ordered KTa0.5Nb0.5O3 [P4/mmm] / SevenNet-l3i5 (machine-learned potential) / energy of formation: -2.55 eV/atom